| Crystal | System | Theory | Remark | Energy of the transition state less that on the clean surface, both relative to the gas [eV] |
|---|---|---|---|---|
| reaction CH3OH* → CH3O* + H* on Ru(0001) precovered with 1.3 hfac per nm² | 1.59 nm² cell, hfac: hexafluoroacetylacetonate | optB88-vdW//rev-vdW-DF2 | the same calculation in rev-vdW-DF2 missed its lab check on clean surfaces' barriers; the barrier may be too high, as the path starts above the reactants' lowest state; the clean surface's cell may differ in width | -0.07 |